{"compound": "orthorhombic CdHg3Se2S2", "space_group": "Cmm2, #35", "method": "GGA-PBEsol", "ΔE_mix vs. P-43m CdHg3Se4 and P-43m CdHg3S4 [meV/atom]": 4.941}
{"compound": "rhombohedral CdHg3SeS3", "space_group": "R3m, #160", "method": "PBE0-1/3", "remark": "doubtful: it includes the strain energy of another functional's geometry", "ΔE_mix vs. P-43m CdHg3Se4 and P-43m CdHg3S4 [meV/atom]": 4.360}